Calculated properties

With HISS, we obtain for the (010) face of Ti5ZrC6 (#12) (9.3 Å thick) a computed VBM–CBM gap of 0.00 eV.

With HSE06, we obtain for Zn4Cd2Mg6Te3S9 (#6) a computed VBM–CBM gap of 1.44 eV.